According to DFT (r2SCAN), Ca3Al2Ge3O12 [Ia-3d] (at 600 K) has a 50% quantile of the κL-weighted phonon frequency distribution of 62 cm-1 and a 90% quantile of the κL-weighted phonon frequency distribution of 159 cm-1. According to DFT (r2SCAN), monoclinic sodium lithium uranium sulfide NaLi3U2S6 [C2/m] has a magnetic moment per atom of 0.3 μB per atom. At the r2SCAN+rVV10 level, monoclinic niobium iodide NbI3 [C2/c] shows an effective mass of electrons along the crystallographic b axis of 5.6 m_e, a c-axis electron effective mass of 8.0 m_e and an electron effective mass along [100] of 40 m_e. At the r2SCAN + SOC level, monoclinic Pd-Pt-Cu compound Pd8Pt2Cu [C2/m] shows an orbital magnetic moment of platinum with spins along [−0.32 0 1] of 0.131 μB and an orbital moment μL of Pt for b-axis magnetisation of 0.114 μB. According to DFT (r2SCAN), orthorhombic Co-Ni-Ir compound Co5NiIr6 [Immm] has an EFG Vzz (Ni) of 0.37 ×10²¹ V/m², a η of the EFG at Ni of 0.65 and a Ni quadrupolar coupling magnitude of 1.47 MHz. According to r2SCAN + SOC, rhombohedral rubidium rhodium fluoride RbRhF6 [R-3] has a magnetic anisotropy energy density of 0.98 MJ/m³ and an E_MCA of 0.76 meV per magnetic atom. At the r2SCAN+rVV10 level, tetragonal ReOF3 [P42/mnm] shows a luminous transmittance T_lum for a 10 nm thin film of 83 %. At the DFT (r2SCAN) level, Au-197 Mossbauer data on monoclinic Pd-Au-Al compound Pd8AuAl2 [C2/m] shows a nuclear quadrupole splitting of Au of -0.54 mm/s, an EFG Vzz (Au) of -4.70 ×10²¹ V/m² and a η of the EFG at Au of 0.74. At the HSE06 + SOC level, electron transport in rhombohedral Bi2Ge3Te6 [R-3m] shows a thermopower at 600 K for a doping level of 1e+18 cm⁻³ of 126 μV/K and a thermopower at 600 K for a doping level of 1e+19 cm⁻³ of -87 μV/K. According to r2SCAN + SOC, tetragonal rhodium molybdenum oxide Rh2MoO6 [P42/mnm] (remark: The undoped crystal's own electrons and holes change the coefficient by 10 μV/K or more up to 10²¹ per cm³ at 300 K, up to 10²¹ at 600 K and up to 10²¹ at 900 K, and the second set's often at heavier doping and lower temperature too. Those values, of which some even have their sign reversed, hang on the overlap, and on giving electrons and holes the same relaxation time. r2SCAN can close a real gap. HSE06 gives these bands a gap of 0.63 eV) has a 600 K thermoelectric power (TEP) without doping of -7 μV/K. At the hybrid DFT (HSE06) level, a monoclinic lutetium ruthenium oxide Lu5Ru2O12(001) slab [C2/m] (terminated by half a layer of Ru, with 2 O beneath, from the bulk band edges) shows a surface ionization energy of 7.1 eV. According to DFT (r2SCAN), GaAl2P3 [Cc] has a √⟨u_a²⟩ of Ga at 298 K of 0.084 Å, a u_rms(Ga) along b at 298 K of 0.083 Å, an rms displacement of Ga along c at 298 K of 0.083 Å, a √⟨u_a²⟩ of Al at 298 K of 0.083 Å, a u_rms(Al) along b at 298 K of 0.082 Å and an rms displacement of Al along c at 298 K of 0.083 Å. According to hybrid DFT (HSE06), interstitial As in chalcopyrite BeSnAs2 [I-42d] has a (+/0) donor level above the valence band of 0.27 eV, a (+/0) donor level below the conduction band of 1.07 eV, a (0/-) acceptor level above the valence band of 0.71 eV and a (0/-) acceptor level below the conduction band of 0.63 eV. According to HSE06 + SOC, holes in La2Pd2O5 [P42/m] (remark: The holes are so heavy that they may hop rather than move in bands, which the calculation assumes) has a maximum S²σ/τ at room temperature of 6.8 ×10¹⁰ W/(m K² s), a maximum S²σ/τ at 600 K of 8.0 ×10¹⁰ W/(m K² s) and a maximum S²σ/τ at 900 K of 8.8 ×10¹⁰ W/(m K² s). According to r2SCAN+rVV10, single-layer MoTe2 supported on TaC (100) has a vacuum level change (sheet-covered minus bare surface) of 0.398 eV. According to r2SCAN+rVV10 with HSE06 band edges, CaMoO4 (001) (I41/a) with a La2Sn2O7 (100) (Fd-3m) overlayer has a hole barrier from the film into the substrate of -0.74 eV and an electron barrier from the substrate into the film of -1.11 eV. At the r2SCAN+rVV10 with HSE06 band edges level, a tin-on-zirconium antisite in monoclinic zirconium tin fluoride ZrSnF6 [P2/c] (at the allowed chemical potentials that minimize its formation energy) (remark: further charges may be stable) shows an E_form at the VBM (q = 0) of 0.53 eV. At the DFT (r2SCAN) level, hexagonal Mg-Pd-Au compound MgPdAu [P63/mmc] shows an EFG Vzz (Au) of 13.0 ×10²¹ V/m², a η of the EFG at Au of 0.00, an Au quadrupolar coupling magnitude of 173 MHz and a highest pure quadrupole resonance frequency of gold of 86.3 MHz. According to hybrid DFT (HSE06), a vacancy on the nitrogen site in non-crystalline Si3N4 (mean across sites) (remark: this method missed its lab check in oxides; a learned potential made the glass) has a vertical charge transition level above the VBM, charge 0 to +1 of 0.83 eV, a 0 → +1 charge transition level below the conduction band bottom, atoms fixed in the relaxed structure of charge state 0 of 3.38 eV, a vertical charge transition level above the VBM, charge 0 to -1 of 3.48 eV and a 0 → -1 charge transition level below the conduction band bottom, atoms fixed in the relaxed structure of charge state 0 of 0.73 eV. According to r2SCAN+U shifted to the HSE06 gap, WO2F [C2/c] has an absorption coefficient at 589 nm from direct transitions of 35 per μm. According to hybrid DFT (HSE06), cubic potassium protactinium tungsten oxide K2PaWO6 [Fm-3m] has a calculated bandgap of 0.3 eV. At the hybrid DFT (HSE06) level, S on Si's site in diamond cubic Si [Fd-3m] (remark: further charges may be stable) shows a ZPL energy for electron capture by the +2 charge state of 0.72 eV, a lattice reorganization energy λ (e⁻ capture, initial q = +2) of 0.09 eV, a mean energy of the phonons coupled to electron capture by a center of charge +2 of 41 meV, a luminescence band maximum for radiative capture of an electron by the defect with charge +2 of 0.63 eV and an emission bandwidth at room temperature for electron capture by a center of charge +2 of 0.18 eV. At the DFT (r2SCAN) level, tetragonal strontium ruthenium oxide SrRuO4 [I41/amd] shows an rms displacement of Sr along c at 298 K of 0.086 Å, an rms displacement of Ru along c at 298 K of 0.082 Å and an rms displacement of O along c at 298 K of 0.115 Å. According to r2SCAN + SOC, rhombohedral manganese cobalt gallium silicide Mn2Co4GaSi [R-3m] has an orbital magnetic moment of manganese with spins along c of 0.016 μB and an orbital moment of Mn for a-axis magnetisation of 0.016 μB. At the r2SCAN with HSE06 band edges level, Zr on La's site in La2MgGeO6 [R-3] shows a (2-/3-) triple acceptor level below the conduction band of 0.43 eV. At the r2SCAN + SOC level, electron transport in hexagonal cesium terbium sulfide CsTbS2 [P63/mmc] shows a thermopower at room temperature for a doping level of 1e+21 cm⁻³ of -37 μV/K. According to DFT (r2SCAN), Sr2PdPt4Si3 [P-4m2] has an EFG Vzz (Pd) of -0.32 ×10²¹ V/m². According to r2SCAN+rVV10, cubic Ba8SbP4 [F-43m] has an electron occupation of the 3p subshell per phosphorus atom of 5.0 and a normalized first moment of the occupied P 3p projected density of states about the VBM of -1.22 eV. At the DFT (r2SCAN) level, rhombohedral Mg-Au-Sn compound Mg4Au2Sn [R-3m] shows an EFG Vzz (Au) of 5.48 ×10²¹ V/m², a η of the EFG at Au of 0.00, an Au quadrupolar coupling magnitude of 72.5 MHz and a highest pure quadrupole resonance frequency of gold of 36.2 MHz. At the DFT (r2SCAN) level, cubic SnWO4 shows a one-dimensional rms displacement of Sn atoms at 0 K of 0.041 Å, a one-dimensional rms displacement of W atoms at 0 K of 0.034 Å and a one-dimensional rms displacement of O atoms at 0 K of 0.071 Å. According to r2SCAN+rVV10, Au-197 Mossbauer data on orthorhombic potassium gold hydride K2AuH [Cmcm] has a nuclear quadrupole splitting of Au of 2.06 mm/s, an EFG Vzz (Au) of 19.4 ×10²¹ V/m² and a η of the EFG at Au of 0.09. According to r2SCAN with HSE06 band edges, vanadium substituting for aluminum in monoclinic Al7BN8 [Cm] (Wyckoff site 4b, x = 0.34, y = 0.24, z = 0.17, growth conditions minimizing the defect formation energy) has a defect formation energy at mid-gap of 1.26 eV.